r2SCAN gives the (110) surface of Mg2ZnSeS2 (Cmc21) an ionization energy of 6.65 eV.
r2SCAN gives the (101) surface plane of Tl2Ge2O7 (P41212, No. 92) an ionization energy of 7.31 eV.
r2SCAN gives the (101) surface of Sr2BeSi2O7 (P42/mnm) an ionization energy of 6.37 eV.